r2SCAN+rVV10 gives a free-standing (001) film of 6 cation layers cut from polar orthorhombic (Pca21) Hf0.5Zr0.5O2 (polar axis c, Hf and Zr in alternate planes, bare, faces named by its polarization as cut) (remark: this method missed its lab check; the film left that phase as it relaxed, and what it became depends on the search) a change from the bulk in the spacing between cation layers 1 and 2 (counted from the polarization's positive face) of 4.3 %, a change from the bulk in the spacing between cation layers 3 and 4 (counted from the polarization's positive face) of 3.5 %, a change from the bulk in the spacing between cation layers 4 and 5 (counted from the polarization's positive face) of 4.3 % and a change from the bulk in the spacing between cation layers 5 and 6 (counted from the polarization's positive face) of 4.3 %.

r2SCAN gives a Zn atom (bonded to 4 O; to 5 O without the defect; 3.76 Å from the defect) at interstitial H (charge -1; as a hydroxyl; nearest metals In at 2.4 Å, Ga at 2.5 Å, Ga at 2.7 Å, In at 2.8 Å and In at 2.8 Å) in a-InGaZnO (In:Ga:Zn = 1:4:1) (remark: not checked against measurements; a learned potential made the glass; metals trap two of the electrons, and in HSE06 such forms are almost never as stable as charge +1; includes a lasting rearrangement of the glass; without the cell's charged background, about 0.2 eV higher per unit of positive charge; with the core hole its sign may differ) an initial-state Zn 1s binding-energy shift (relative to its element's mean in the defect-free film) of -0.18 eV and an initial-state Zn 1s binding-energy shift (relative to the same atom without the defect) of -0.20 eV.

r2SCAN molecular dynamics predicts that the recoil ejection of HfBr2 from the surface of amorphous HfO2 with 6.7 OH per 100 Å², then with 6.7 OH per 100 Å² replaced by Br (kick along the outward normal to the group HfBr2 as a whole, which has 2 Hf-O and 1 Hf-Br bonds to the surface and whose Hf lies 2.07 Å below the highest atom, 1.19 nm² cell at 0 K, one trajectory after a recoil of 11.31 eV, the departing fragment being the kicked atoms with any ligands that hung on them, less any that have broken away) (remark: may be off, as the trajectory didn't conserve energy well; a learned potential made the glass) has a kinetic energy of the departing fragment along the normal (at 23.04 fs) of 9.58 eV, a kinetic energy of the departing fragment along the normal (at 43.92 fs) of 7.65 eV, a kinetic energy of the departing fragment along the normal (at 67.82 fs) of 7.19 eV, a kinetic energy of the departing fragment along the normal (at 94.31 fs) of 5.19 eV, a kinetic energy of the departing fragment along the normal (at 124.06 fs) of 4.30 eV and a kinetic energy of the departing fragment along the normal (at 158.27 fs) of 3.80 eV.

rev-vdW-DF2 with HSE06 band edges predicts that interstitial Co in rhombohedral barium titanate (with the pure elements as reservoirs) (remark: a lower state may be missing; not checked against measurements) has a formation energy with Fermi level in mid gap of 2.47 eV and a most stable charge with Fermi level in mid gap of 2 e.

rev-vdW-DF2 predicts that the reaction SiH4* → SiH3* + H* on Ir(211) precovered with 3.7 Si per nm² (1.09 nm² cell) (remark: this method missed its lab check on clean surfaces' barriers; no saddle was found on the path; a reactant or product has no intact minimum; further bonds break past the saddle) has an energy of the proposed path's top relative to the gas-phase reactant of -0.15 eV.

rev-vdW-DF2 predicts that solid Tl(acac) (molecular crystal, space group Iba2, 4 formula units per primitive cell) (remark: this method missed its lab check on differences between like compounds) has a change in zero-point energy on sublimation of -2.9 kJ/mol.

HSE06 gives Tc on the Ga site in monoclinic gallium oxide (charge +3, spin 1/2, on the Ga site with 4 O at a mean 1.84 Å, about Cs symmetry, nucleus: O with 1 Tc at 1.76 Å and 2 Ga at 1.97 to 2.23 Å, 1.76 Å from the atom with the most spin, mean of 2 alike) an isotropic ¹⁷O hyperfine coupling a of -1.94 MHz, an axial ¹⁷O hyperfine coupling b (A∥ = a + 2b) of -15.0 MHz, a quadrupole coupling eQVzz/h of ¹⁷O of -3.61 MHz, a field-gradient asymmetry η of 0.31, a net spin on the atom (in its Voronoi cell) of 0.068 electrons and a net p spin on the atom (in its PAW sphere) of 0.042 electrons.

HSE06 predicts that an O vacancy near the interface of amorphous Hf0.5Zr0.5O2 on amorphous SiO2 (0.8 Å into the amorphous SiO2 from interface 1, total charge +1, reaction: H in the O vacancy → the vacancy + H on a nearby anion) (remark: one path at one site in one model; not checked against measurements) has a forward barrier of 1.10 eV, a reverse barrier of 1.79 eV and a reaction energy (final less initial state) of -0.69 eV.

r2SCAN on r2SCAN+rVV10 geometries predicts that the reaction Se-Se + HBr → Se-Br + H-Se of one molecule with one Se-Se bond in GeSe2 glass (at one 2.36 Å bond picked as typical, with the attacked Se bonded to 1 Ge and 1 Se, and the leaving Se to 1 Se and 1 Ge at an angle of 101° to the bond) (remark: barely checked against measurements; a learned potential made the glass; other bonds change too; probably about 0.2 eV too low, to judge by coupled cluster on molecules) has a transition-state energy (relative to the free gas and the empty glass) of 1.37 eV and an activation barrier (from the molecule's lowest state beside the bond) of 1.30 eV.

r2SCAN predicts that an In atom (neighbours O at 2.03, 2.15, 2.19 and 2.26 Å; H at 1.78 Å; nearest metal Zn at 3.00 Å; 1.78 Å from the defect) at an O vacancy with one H 2.5 Å away (charge 0; as H on metal; the missing O was bonded to 1 In, 1 Ga and 2 Zn; the metals nearest to the vacant site are Ga at 1.8 Å, Zn at 2.1 Å, In at 2.4 Å, Zn at 2.5 Å and Ga at 3.3 Å) in a-InGaZnO (In:Ga:Zn = 1:1:4) (remark: not checked against measurements; a learned potential made the glass; this method's Ga and In couplings were 30 to 70% too small in two measured radicals; the isotropic part lacks core polarization; this form is never the stable one in HSE06) has an isotropic ¹¹⁵In hyperfine coupling of -55.7 MHz, a principal ¹¹⁵In hyperfine value (smallest in size) of -48.8 MHz, a principal ¹¹⁵In hyperfine value (middle in size) of -58.0 MHz and a principal ¹¹⁵In hyperfine value (largest in size) of -60.4 MHz.

LAK on r2SCAN geometries predicts that an O atom (of a hydroxyl; neighbours In at 2.17 Å (which has 6 O), In at 2.23 Å (6 O); H at 0.986 Å; 0.99 Å from the defect) at interstitial H (charge -1; as a hydroxyl; nearest metals Zn at 2.5 Å, In at 2.6 Å, In at 2.6 Å, Zn at 2.7 Å and In at 2.9 Å) in a-InZnO (In:Zn = 2:1) (remark: such values missed their lab check; a learned potential made the glass; it may ionize in a larger cell; metals trap two of the electrons, and in HSE06 such forms are almost never as stable as charge +1; includes a lasting rearrangement of the glass) has a quadrupole coupling C_Q of ¹⁷O of -5.35 MHz and a field-gradient asymmetry η of 0.56.

r2SCAN+rVV10 on rescaled rev-vdW-DF2 geometries predicts that H in place of one Si atom 1.6 Å below the Ni/Si-terminated NiSi(010) surface (axes b < a < c, H sits at the side of the vacancy, whose formation is included) (remark: the same calculation in rev-vdW-DF2 missed its lab check on pure metals; metastable, as a structure with a displaced host atom lies lower) has a substitution energy (H taken from gaseous ½ H2, Si returned to solid Si) of 1.45 eV and a segregation energy (from the like site 5.0 Å deep, negative if this site is favored) of -0.07 eV.

r2SCAN+rVV10 gives one CO molecule on free-standing monolayer 1H-MoS2 with a hole of one ring (three Mo and three S columns) (in its physisorption well) (remark: the molecule can also react with the sheet) a shortest distance from the molecule's O to the sheet's S of 3.47 Å, a O-C bond length in the molecule of 1.136 Å, a largest displacement of an atom of the sheet of 0.02 Å, a net spin moment of 0.00 μB, a size of the largest atomic moment that opposes the main one (in its PAW sphere) of 0.27 μB and a size of the largest atomic moment (in its PAW sphere) of 0.44 μB.

r2SCAN molecular dynamics predicts that the recoil ejection of TiF from the surface of (100)-oriented TiN with 1.4 × 10¹⁴ fluorine atoms/cm² added to its bare surface (kick along the outward normal to the group TiF as a whole, which has 5 Ti-N bonds to the surface and whose Ti lies 1.83 Å below the highest atom, 0.71 nm² cell at 0 K, one trajectory after a recoil of 8.762 eV) has a gain in potential energy (at 10.25 fs) of 0.71 eV, a gain in potential energy (at 22 fs) of 2.44 eV, a gain in potential energy (at 35.47 fs) of 4.57 eV, a gain in potential energy (at 51.57 fs) of 5.73 eV, a gain in potential energy (at 74.03 fs) of 6.93 eV and a gain in potential energy (at 104.9 fs) of 7.51 eV.

LC-ωPBE-D3(BJ)/SMD//B3LYP-D4 with no outer waters predicts that the binding of H2PO4⁻ to [In(H2PO4)2(H2O)4]⁺ in water to form [In(H2PO4)3(H2O)3] and H2O (ligand, in any protonation state: phosphate) (remark: the same calculation in ωB97M-V/SMD missed its lab check; the method's mean absolute error on like measurements is 10.4 log units) has a log10 of the binding constant at 25 °C of 10.1.

HSE06 predicts that a vacancy–Ge defect pair (V_Y–Ge_Y) in bixbyite yttrium oxide (in its lowest form at each charge) (remark: not checked against measurements) has a change in formation energy at a hydrostatic volume change of -1.5% (charge -2, Fermi level at the valence band top) of 60 meV, a change in formation energy at a hydrostatic volume change of +1.5% (charge -2, Fermi level at the valence band top) of -82 meV, a change in formation energy at -2% biaxial strain in the (001) plane in the most favourable orientation (charge -2, Fermi level at the valence band top) of -172 meV, a change in formation energy at +2% biaxial strain in the (001) plane in the most favourable orientation (charge -2, Fermi level at the valence band top) of -431 meV, a change in formation energy at -1% strain under uniaxial stress along [110] in the most favourable orientation (charge -2, Fermi level at the valence band top) of -113 meV and a change in formation energy at +1% strain under uniaxial stress along [110] in the most favourable orientation (charge -2, Fermi level at the valence band top) of -168 meV.

r2SCAN gives F at the Σ5 (310)[001] symmetric tilt grain boundary in fcc Al (substituting for Al, 3.96 solute atoms per nm²) (remark: the solute changed the boundary's structure) a shortest F-Al distance of 1.83 Å and an expansion normal to the boundary, relative to the clean one of 0.03 Å.

optB88-vdW//rev-vdW-DF2 predicts that atomic Cl adsorbed on Si-terminated Mo3Si(110) precovered with 14.8 F per nm² (1.35 nm² cell) (remark: the same calculation in rev-vdW-DF2 missed its lab check on clean surfaces; the surface itself rearranges; the layer has a lower arrangement that the search missed; may include a further rebuilding of the surface) has an adsorption energy (negative if bound) of -3.26 eV.

HSE06 predicts that Zn on Si's site next to interstitial Cr in diamond cubic Si (Fd-3m) (net spin 4 μB at charge 0 and 5 μB at charge -1) (remark: the carrier changes its orbital on the way; such barriers missed their lab check, and real ones can be far lower) has a classical capture barrier from the configuration-coordinate curves (electron capture at charge 0) of 0.09 eV, a Marcus capture barrier (electron capture at charge 0) of 0.08 eV and a Marcus capture barrier (hole capture at charge -1) of 1.79 eV.

r2SCAN+rVV10 gives a surface Ru atom (bonded to H and 9 Ru, and to C of the adsorbate; level with the adsorbate-free surface's top heavy atom) beside intact adsorbed W(NtBu)2(NMe2)2 on bare Ru(0001) (coverage 0.63 per nm²) (remark: partly dissociated, with a bond stretched by over 18%; at best metastable, as a reacted form is lower) a bond length Ru-H of 1.93 Å, a shortest bond length Ru-Ru of 2.56 Å, a longest bond length Ru-Ru of 2.74 Å and a bond length Ru-C (to the adsorbate) of 2.59 Å.

G0W0@ωB97X-D3(BJ)//ωB97X-D3(BJ) gives gaseous C2F3Cl (name: chlorotrifluoroethylene) (remark: not checked against measurements) a binding energy of occupied level 16 (counted from the highest, with levels of like energy grouped) of 40.6 eV.

r2SCAN with HSE06 band edges gives B on O's site in B-Ta2O5 (C2/c) (on the 8f site with 2 Ta neighbours at a mean 1.92 Å) (remark: a charge may not be stable; the host's gap is unsure) a transition level above valence band (-1/-2) of 4.17 eV and a transition level below conduction band (-1/-2) of 0.57 eV.

harmonic transition-state theory on r2SCAN+rVV10//rev-vdW-DF2 gives H transfer to the surface (Si3H8* → SiH3SiHSiH3* + H*) on the Si-terminated TaSi2(10-12) slab with a preadsorbed F layer of 15.7 atoms nm⁻² (1.53 nm² cell) (remark: the same calculation in rev-vdW-DF2 missed its lab check on clean surfaces' barriers; the layer has a lower arrangement that the search missed; the surface itself rearranges; counts from the reactant's rearranged layer; the top may be too high, as its layer is in a higher form than the reactant's; the search may have missed a lower arrangement of the layer; may include a further rebuilding of the surface) a log10 of the reaction probability per collision from the gas (300 °C, if the layer doesn't block it) of -11.1.

PBEsol on rescaled r2SCAN geometries gives a free-standing (10-10) slab, 1.68 nm thick, of palladium silicide (P-62m, #189) (21 atomic layers, both faces Pd-terminated and cut 0.34 Å above the next Si layer) (remark: not checked against measurements) an excess energy over the bulk crystal (0 K) of 0.178 eV/atom and an excess energy per nominal surface area (0 K) of 1.72 J/m².